| compound | symmetry | case | theory | remark | result |
|---|---|---|---|---|---|
| ZrTaCo3Ni | R3m | - | PET-OMat-S (machine-learned potential) | - | shear sound speed (polycrystalline) 2.877 km/s; Debye temperature derived from elastic moduli 404.7 K |
| ordered BaMg0.5Zn1.5Au2 | P-4m2 | - | TASK | - | average DOS within approximately ±0.4 eV of the Fermi level 0.442 states/eV per atom |
| CaIrO3-type MgSiO3(110) surface | - | 5.2 Å thick film | PBEsol | - | conduction band minimum below the vacuum level 3.25 eV |
| Pt4In | - | slab model of the (100) surface, t_film ≈ 9 Å, surface ∥ parent {310}_cubic | r2SCAN | - | average DOS within approximately ±0.2 eV of the Fermi level 0.791 states/eV per atom |
| Sc2FePt | Fm-3m | neutral Pt antisite on the Fe site (Pt_Fe), 32-site supercell | PBEsol | doubtful | average DOS within approximately ±0.4 eV of the Fermi level 0.537 states/eV per atom; spin polarisation of the electronic states near the Fermi level 11.70 %; cell spin magnetic moment 1.686 Bohr magnetons; maximum local spin moment 0.666 Bohr magnetons |
| Mn3PtN | P-4m2 | neutral Pt antisite on the Mn site (Pt_Mn) (site 2 of 2), 40-site supercell | N12 | - | average DOS within approximately ±0.4 eV of the Fermi level 0.842 states/eV per atom; spin polarisation of the electronic states near the Fermi level -1.76 %; cell spin magnetic moment 3.435 Bohr magnetons; maximum local spin moment 3.123 Bohr magnetons |
| MgCu4P2(001) surface | P42/mnm | 7.4 Å thick film | HSE06 | - | computed E_g 0.00 eV |
| ordered Mg0.25Hg0.5Zn0.25S | R3m | - | SevenNet-l3i5 (machine-learned potential) | - | atomic volume 24.3 Å3/atom |